{"formula": "cubic Laves phase MgCu2", "measured": "Debye temperature = 336 K (C15, from elastic constants)", "xc": "rev-vdW-DF2", "longitudinal speed of sound [km/s]": 4.96, "transverse speed of sound [km/s]": 2.53, "Debye temperature [K]": 346}
{"formula": "bcc K", "measured": "longitudinal speed of sound = 2600 m/s, transverse speed of sound = 1230 m/s (at 12 MHz), Debye temperature = 91 K (calorimetric, limit T to 0 K)", "xc": "vdW-DF2", "longitudinal speed of sound [km/s]": 2.43, "transverse speed of sound [km/s]": 1.12, "Debye temperature [K]": 83.8}
{"formula": "body-centered cubic Na", "measured": "longitudinal speed of sound = 3.305 km/s, transverse speed of sound = 1.7 km/s (293 K), Debye temperature = 158 K (bcc)", "xc": "rev-vdW-DF2", "longitudinal speed of sound [km/s]": 3.31, "transverse speed of sound [km/s]": 1.62, "Debye temperature [K]": 150}
{"formula": "Li", "sg": "Im-3m", "measured": "longitudinal speed of sound = 6030 m/s (bcc, 293 K), transverse speed of sound = 2820 m/s (β (bcc, A2)), Debye temperature = 344 K (low-temperature value)", "xc": "revPBE", "longitudinal speed of sound [km/s]": 5.91, "transverse speed of sound [km/s]": 2.88, "Debye temperature [K]": 312}